[r2SCAN+D3(BJ)] WTaSe₄ (space group P-3m1): E_f = -0.75 eV per atom
[DFT-HSE06] TiSSe, sheet, on the lattice of ZrSSe: theoretical energy gap = 1.12 eV
[DFT-PBE] NbC (space group Fm-3m), on the lattice of HfC: mean density of states in a window of roughly ±0.2 eV centred on EF = 0.402 states/eV per atom, avg. Fermi velocity vF = 7.568 10⁵ m/s, isotropic shear modulus μ (Hill approximation) = 157.5 GPa, E_Hill = 373.4 GPa, elastic modulus C11 = 422.6 GPa, elastic modulus C12 = 85.13 GPa; vs lab value: unstrained NbC (Fm-3m): Young's modulus = 580 GPa; unstrained NbC (cubic, Fm-3m): shear modulus = 200 GPa (293 K); unstrained NbC (rock salt, Fm-3m): C11 = 620 GPa (single crystal), C12 = 200 GPa (single crystal)
[DFT-r2SCAN] GaAuSeTe, nanosheet (remark: doubtful): WF = 4.75 eV
[PBE0@PBE] BiZnBa₂Sb (space group Ima2), ε_biax = +2.4% in the (100) plane: theoretical energy gap = 1.34 eV
[DFT-PBE] Ag₂YTm (space group Fm-3m), (111) plane strained biaxially by +1.5%, remaining dimensions unchanged: magnetic moment = 0.33 μB/atom
[DFT (LDA)] W₃Hf₄ (space group Imm2): E_f = 0.28 eV per atom
[DFT-PBEsol] AlLa (space group Pm-3m) (remark: without LO-TO splitting): maximum zone-center phonon frequency (no LO-TO splitting) = 198 cm-1